{"formula": "barium magnesium fluoride BaMgF4", "sg": "Cmc2_1, No. 36", "xc": "DFT (r2SCAN)", "remark": "without LO-TO splitting", "highest Γ-point phonon frequency [cm^-1]": 515}
{"formula": "LiGaSn", "sg": "P-6m2", "xc": "DFT (r2SCAN)", "ΔHf [eV/atom]": -0.27}
{"formula": "BaFGaH4", "sg": "R3, No. 146", "xc": "DFT (r2SCAN)", "ρ [g/cm^3]": 4.00, "energy relative to competing phases [meV/atom]": 46, "cohesive energy (E_coh) [eV/atom]": 3.21}
{"formula": "AsBa2Br", "sg": "R-3m, No. 166", "xc": "vdW-DF-cx", "cell volume per atom [Å³/atom]": 37.3}
{"formula": "lithium barium antimonide LiBa2Sb3", "sg": "I4mm, No. 107", "xc": "r2SCAN+rVV10, for the best-conducting or the mean polarisation", "energy of the lowest-lying plasmon mode for the most conducting or the mean polarization [eV]": 2.18}
{"formula": "NiAs-type SeTi", "xc": "r2SCAN, from the optical spectrum", "Drude plasma frequency [eV]": 2.07}
{"formula": "magnesium ruthenium boride MgRuB", "sg": "Fddd, No. 70", "xc": "DFT (r2SCAN)", "cell volume per atom [Å³/atom]": 13.0}
{"formula": "zinc indium gallium selenide ZnInGaSe4", "sg": "I-4, No. 82", "xc": "r2SCAN+rVV10", "remark": "without LO-TO splitting", "highest Γ-point phonon frequency [cm^-1]": 263}